Calculated properties

N2H4(ad) → 2 NH2(ad) on Ru(0001) (NH precoverage: 9.8 nm⁻²), surface cell area 1.02 nm² by harmonic transition-state theory on r2SCAN+rVV10//rev-vdW-DF2 (remark: the same calculation in rev-vdW-DF2 missed its lab check on clean surfaces' barriers; the layer rearranges into a higher form than its reference, and a lower one may exist; the barrier may be too high, as the path starts above the reactants' lowest state) → log10 of the forward rate constant in s⁻¹ (200 °C) 6.6, log10 of the forward rate constant in s⁻¹ (300 °C) 7.6, log10 of the forward rate constant in s⁻¹ (400 °C) 8.4, log10 of the backward rate constant in s⁻¹ (300 °C, per site at unit coverages) -2.9
the reaction CH3CH2C(O)CHCHCCH* → CH3CHC(O)CHCHCCH* + H* on Mo(110) by harmonic transition-state theory on rev-vdW-DF2 (remark: this method missed its lab check on barriers) → log10 of the forward rate constant in s⁻¹ (200 °C) 8.9, log10 of the forward rate constant in s⁻¹ (300 °C) 9.5, log10 of the forward rate constant in s⁻¹ (400 °C) 10.0, log10 of the backward rate constant in s⁻¹ (300 °C, per site at unit coverages) 5.3, log10 of the reaction probability per collision from the gas (300 °C) 0.0
reaction Al(CH3)3* → Al(CH3)2* + CH3* on Al-terminated RuAl(100) precovered with 2.5 acac per nm², 1.61 nm² cell, acac: acetylacetonate by harmonic transition-state theory on RPBE//rev-vdW-DF2 (remark: may be too fast, as any rise to the separated fragments isn't counted; the reactant is unbound in this method, so this means little) → log10 of the forward rate constant in s⁻¹ (200 °C) -5.3, log10 of the forward rate constant in s⁻¹ (300 °C) -2.2, log10 of the forward rate constant in s⁻¹ (400 °C) -0.1
the reaction Ni(acac)* → Ni(CH3C(O)CHC(CH2)O)* + H* on Ni(111), acac: acetylacetonate by harmonic transition-state theory on RPBE//rev-vdW-DF2 → log10 of the forward rate constant in s⁻¹ (200 °C) -0.3, log10 of the forward rate constant in s⁻¹ (300 °C) 1.8, log10 of the forward rate constant in s⁻¹ (400 °C) 3.3, log10 of the backward rate constant in s⁻¹ (300 °C, per site at unit coverages) 7.1